{"compound": "a-InGaZnO4 (low density, 5.53 g/cc)", "system": "O atom (bonded to 1 In and 2 Ga; 2.90 Å from the defect) at an O vacancy holding one H (charge -1; as H on metal; the missing O was bonded to 3 In and 1 Ga; nearest metals Ga at 1.9 Å, In at 2.6 Å, In at 2.7 Å, In at 3.1 Å and Ga at 3.2 Å)", "method": "LAK on r2SCAN geometries", "remark": "such values missed their lab check; a learned potential made the glass; metals trap two of the electrons, and in HSE06 such forms are almost never as stable as charge +1; includes a lasting rearrangement of the glass", "C_Q (e²qQ/h) of ¹⁷O [MHz]": 3.75}
{"compound": "OH-terminated a-WO3 (4.1 OH/nm²) as a model for tungsten native oxide", "system": "reaction [C4H9S]* + MoO2Cl2 → Cl* + [C4H9S]MoO2Cl at a full inhibitor layer of butanethiol (bound by BuSH + OH* → C4H9S* + H2O; 4.1 per nm²), less one molecule per cell,, at a gas pressure of 10 Pa, in a 1.46 nm² simulation cell", "method": "transition-state theory on ωB97M-V//r2SCAN+rVV10", "remark": "not checked against measurements; from a constrained structure, not a true saddle; in the adsorbed product the ligand only bridges to the surface; one patch of a glass that a learned potential made; other bonds change too; the separated products may be too high; with estimated vibrations", "log₁₀ of the net reaction rate per surface site (s⁻¹) at 250 °C, side reactions ignored": -1.5, "log₁₀ of the net reaction rate per surface site (s⁻¹) at 400 °C, side reactions ignored": -1.4, "log₁₀ of the net reaction rate per surface site (s⁻¹) at 550 °C, side reactions ignored": -1.2}
{"compound": "methylated a-SiO2 representing SiOCH, with surface densities of 2.8 nm⁻² for Si-CH3 and 1.4 nm⁻² for OH", "system": "reaction O-H* + Ru(chd)(CO)3 → O-Ru(CO)3(chd·H)* (Ru(chd)(CO)3 = tricarbonyl(1,3-cyclohexadiene)ruthenium) at a full inhibitor layer of bis(dimethylamino)dimethylsilane (bound by SiMe2(NMe2)2 + H* → SiC4H12N* + C2H7N; 0.7 per nm²), at a gas pressure of 10 Pa, in a 1.45 nm² simulation cell", "method": "transition-state theory on optB88-vdW//r2SCAN+rVV10", "remark": "not checked against measurements; from a constrained structure, not a true saddle; one patch of a glass that a learned potential made; the slab may have a lower form; with estimated vibrations", "log10[k(250 °C)/s⁻¹] for the adsorbed precursor state reacting": -20.1}
{"compound": "clean ruthenium (0001) surface", "system": "reaction MoCp2H2 → C10H11Mo* + H* (by C-H scission; MoCp2H2 = bis(cyclopentadienyl)dihydridomolybdenum), at a gas pressure of 10 Pa, in a 1.01 nm² simulation cell", "method": "transition-state theory on rev-vdW-DF2//r2SCAN+rVV10", "remark": "this method missed its lab check on sticking probabilities; crowded by its periodic images", "log10 of the back-reaction rate constant in s⁻¹ at 250 °C": 7.8, "decadic logarithm of the reaction probability per incident molecule at 250 °C": 0.0}
{"compound": "reaction Rh(C2H4)(acac)* → Rh(acac)* + C2H4* on Rh(111)", "system": "acac: acetylacetonate", "method": "harmonic transition-state theory on r2SCAN+rVV10//rev-vdW-DF2", "remark": "the same calculation in rev-vdW-DF2 missed its lab check on barriers; the saddle has no imaginary mode on a rigid slab; the slab's lower magnetic state isn't used", "log₁₀ of the forward rate constant kf (s⁻¹) at 200 °C": 10.3, "log₁₀ of the forward rate constant kf (s⁻¹) at 300 °C": 10.9, "log₁₀ of the forward rate constant kf (s⁻¹) at 400 °C": 11.3, "log10 of the reverse reaction rate per site in s⁻¹ at unit coverages and 300 °C": 12.5}
{"compound": "Cl_i in a-Ga-Zn-O (Ga:Zn = 5:1)", "system": "at a site where it rests at charge -1 as a chloride ion, with Cl bonded to Ga at 2.38 Å, Ga at 2.44 Å, Zn at 2.82 Å, Fermi level at the conduction band minimum, against ½Cl2", "method": "HSE06 (relaxed in HSE06)", "remark": "a learned potential made the glass; not checked against measurements; one site in one model", "energy of formation for charge state -1 [eV]": -1.35}
{"compound": "H-covered Ge(001)-2×1, with its top layer of Si", "system": "band of the bend of SiH bonded to two Ge (the higher in wavenumber of 2 such; one mode per cell) at the reacting site after the step H* + H* → H2(g) (with both atoms from the first of two neighbouring top atoms that aren't dimerised (SiH-H and SiH-H); each site atom also has an outer H), 2.6 nm² cell", "method": "r2SCAN+rVV10", "remark": "the product may have lower forms", "vibrational frequency in the harmonic approximation [1/cm]": 642, "harmonic band position after H → D exchange [1/cm]": 484}
{"compound": "aniline adsorbed on Si(100)-(2×1), with one H on each dimer atom", "system": "molecularly adsorbed at 0.85 per nm²", "method": "RPBE-D3//r2SCAN+rVV10", "remark": "not checked against measurements", "Ead (negative values indicate attraction to the surface) [eV]": -0.37}
{"compound": "pseudomorphic Re overlayer on Nb(100)", "system": "2 atomic layers", "method": "r2SCAN+rVV10", "vacuum level relative to the Fermi level [eV]": 4.53, "closest film–substrate contact to Nb, first film layer [angstrom]": 2.86, "mean Bader charge per first-layer atom [e]": -0.39, "size of the outermost atomic layer's Hirshfeld spin moment, per atom [Bohr magnetons]": 0.00, "d-band center of the top layer relative to the Fermi level [eV]": -0.75}
{"compound": "the gas-phase ion-pair formation e⁻ + Pd(OAc) → Pd⁺ + OAc⁻ + e⁻", "method": "ωB97M-V//ωB97X-D3(BJ)", "remark": "not checked against measurements", "thermodynamic threshold (T = 0 K) [eV]": 7.86}
{"compound": "the reaction SiHCl2* → SiHCl* + Cl* on Si-terminated TaSi2(10-12)", "method": "rev-vdW-DF2", "remark": "not checked against measurements", "reaction energy with each species adsorbed separately [eV]": -0.55}
{"compound": "NiSi", "space_group": "Pnma", "system": "Pd on Ni's site, rich limits set by the pure elements or spontaneous vacancies, ignoring other compounds", "method": "optB86b-vdW on r2SCAN geometries", "remark": "not checked against measurements", "solution energy of Pd under Ni-rich conditions, relative to bulk Pd [eV]": 0.22, "solution energy of Pd under Si-rich conditions, relative to bulk Pd [eV]": -0.76}
{"compound": "a-In–Ga–Zn–O with cation ratio In:Ga:Zn = 2:3:1", "system": "Ga atom (bonded to 4 O at 1.83 to 1.86 Å), no defects, quench #2", "method": "r2SCAN with semicore states", "remark": "such values missed their lab check; a learned potential made the glass; the sign means little, as η is near 1", "⁷¹Ga NMR quadrupolar coupling parameter C_Q [MHz]": 11.3}
{"compound": "the third transition state in the aqueous oxidation of the Ge-Si bond of GeH(GeH3)2-SiH3 (a cluster model of SiGe) by HO2⁻", "system": "3 further explicit waters, etchant at 1 mol/L, multistep oxidation; at this point: Ge-O forms and O-O breaks", "method": "B3LYP-D4/C-PCM", "d(Ge–Si) for the bond to the leaving group [angstrom]": 5.147, "magnitude of the imaginary vibrational frequency [1/cm]": 381, "incipient Ge–O bond length [angstrom]": 2.758, "angle between the forming bond and the leaving-group bond [deg]": 14}
{"compound": "m-Hf0.5Zr0.5O2 (001) slab in vacuum (P21/c, 6 cation layers)", "system": "alternating planes of hafnium and zirconium, uptake of 1 NH3 per 27 Å² cell on each face", "method": "HSE06 on r2SCAN+rVV10 geometries", "remark": "not checked against measurements; sensitive to the arrangement of H; the k-mesh can miss a band edge", "ionization energy of the surface with the higher vacuum level [eV]": 6.70, "ionisation potential referenced to the lower of the two faces' vacuum levels [eV]": 6.55, "electron affinity of the surface with the higher vacuum level [eV]": 1.82, "EA (lower-vacuum-level face) [eV]": 1.66, "calculated energy band gap (counting any surface states) [eV]": 4.9}
{"compound": "a-HfO2 (6.7 OH/nm²)", "system": "CF3COOH adsorbed, 1.19 nm² surface unit cell", "method": "transition-state theory on rev-vdW-DF2//r2SCAN+rVV10", "remark": "not checked against measurements; one patch of a glass that a learned potential made", "Arrhenius parameter Ea of molecular desorption at 250 °C [eV]": 0.95, "lg(k_des/s⁻¹), molecular desorption, T = 150 °C": 6.9, "lg(k_des/s⁻¹), molecular desorption, T = 250 °C": 9.1, "lg(k_des/s⁻¹), molecular desorption, T = 350 °C": 10.5, "lg(k_des/s⁻¹), molecular desorption, T = 450 °C": 11.6}
{"compound": "carbon-bridged OSG (SiCOH) with bridging CH2:O = 1:3 (model Si32C16O48H32)", "system": "one Ar atom, migration bottleneck in a single cell, within a ring of 8 Si, 3 C and 5 O, nearest atom of the unperturbed glass 1.76 Å from the center, Ar–H the shortest contact at 2.32 Å", "method": "r2SCAN on r2SCAN+rVV10 geometries", "remark": "not checked against measurements; the glass is a bond-switching model", "permeation barrier (highest point on the lowest-barrier path through the glass, relative to the free gas) [eV]": 0.77, "overall diffusion barrier along the optimal minimum-energy path (MEP) through the glass, referenced to the lowest-energy site [eV]": 0.81}
{"compound": "4H-silicon carbide", "system": "Si monovacancy adjacent to a F dopant on a C site, on the hexagonal site of Si and the quasi-cubic site of C, magnetic moment 1 μB at charge -2 and 0 μB at charge -3, metastable configuration at charge -3", "method": "hybrid DFT (HSE06)", "remark": "the carrier changes its orbital on the way; such barriers missed their lab check, and real ones can be far lower", "height of the crossing point above the initial-state minimum in the configuration coordinate diagram, electron capture at q = -2 [eV]": 0.01, "Marcus electron-capture barrier, q = -2 [eV]": 0.01}
{"compound": "a-Si3N4 with 4.3 NH2/nm² and 4.3 NH/nm²", "system": "Cl atom (bonded to Si; Cl-Si 2.04 Å; one of 4 alike) of intact adsorbed Si2Cl6, surface coverage 0.86 nm⁻²", "method": "r2SCAN ΔSCF on r2SCAN+rVV10 geometries", "remark": "its lab check passed, but had no case like this; one small patch, and a learned potential made the glass; the surface is metastable, as it has a lower form", "Cl 2p3/2 core ionization energy (relative to the vacuum level of the surface with no adsorbate, calibrated using one experimental peak) [eV]": 203.82}
{"compound": "shorted Hf0.5Zr0.5O2-based FeCAP (Pca21 phase, (111) orientation) with CoSi2(111) electrodes terminated by silicon", "system": "6-cation-layer single-domain film, chemically ordered alloy, fluorite-type CoSi2 electrodes strained to match it, atomically abrupt interfaces, cubic fluorite as the polarization reference", "method": "r2SCAN+rVV10", "remark": "the same calculation in HSE06 missed its lab check", "EC − EF at the interface that the polarisation points away from [eV]": 1.48, "Schottky barrier for electrons ΦBn (P toward the contact) [eV]": 1.49, "Schottky barrier for holes ΦBp (P away from the contact) [eV]": 3.14, "EF − EV at the interface that the polarisation points towards [eV]": 3.13}
{"compound": "gas-phase reaction Rh(MeCp)(CO)2 + NH3 → Rh(NH2)(CO)2 + MeCpH", "method": "ωB97M-V//PBE0-D3(BJ)", "remark": "not checked against measurements; the saddle lies below the separated products; the barrier from the reactants' complex may be much higher", "enthalpy of activation, ΔH‡, at T = 298 K for a single step, with separated reactants as the zero of enthalpy [kJ/mol]": 130.2, "ΔG‡ (298 K, 1 bar), one step, relative to separated reactants [kJ/mol]": 174, "ΔG‡ (500 K, 1 bar), one step, relative to separated reactants [kJ/mol]": 206, "ΔG‡ (700 K, 1 bar), one step, relative to separated reactants [kJ/mol]": 237}
{"compound": "(CH3)3CN* on Mo(110)", "system": "1.75 nm² surface supercell", "method": "optB88-vdW//rev-vdW-DF2", "remark": "not checked against measurements", "Ē_f per adsorbate (θ = 0.6 nm⁻², zero of energy: CH4(g), NH3(g), H2(g)) [eV]": 0.59, "Ē_f per adsorbate (θ = 1.1 nm⁻², zero of energy: CH4(g), NH3(g), H2(g)) [eV]": 0.54, "Ē_f per adsorbate (θ = 1.7 nm⁻², zero of energy: CH4(g), NH3(g), H2(g)) [eV]": 0.53, "Ē_f per adsorbate (θ = 2.3 nm⁻², zero of energy: CH4(g), NH3(g), H2(g)) [eV]": 0.51, "Ē_f per adsorbate (θ = 2.9 nm⁻², zero of energy: CH4(g), NH3(g), H2(g)) [eV]": 0.65, "Ē_f per adsorbate (θ = 3.4 nm⁻², zero of energy: CH4(g), NH3(g), H2(g)) [eV]": 0.85}
{"compound": "gaseous Co(CO)(NO)(OH2)", "system": "name: aqua(carbonyl)(nitrosyl)cobalt", "method": "ωB97M-V//ωB97X-D3(BJ)", "remark": "spin-contaminated", "cobalt 3d content of the orbital containing the added electron in the fragmented negative ion [%]": 39, "carbon 2p content of the orbital containing the added electron in the fragmented negative ion [%]": 22, "oxygen 2p content of the orbital containing the added electron in the fragmented negative ion [%]": 18, "nitrogen 2p content of the orbital containing the added electron in the fragmented negative ion [%]": 15, "portion of the attached electron's MO in the fragmented anion not spanned by the occupied free-atom shells [%]": 5, "RMS radius of the excess-electron orbital in the fragmented anion [angstrom]": 1.8}
{"compound": "polar orthorhombic (Pca21) ZrO2", "system": "(001) film at -1% biaxial strain, uniform polarization reversal with the polar and spacer layers swapping roles", "method": "RPA@r2SCAN on r2SCAN+rVV10 geometries", "remark": "not checked against measurements", "energy barrier to polarisation reversal, ΔEb [meV per formula unit]": 47.4}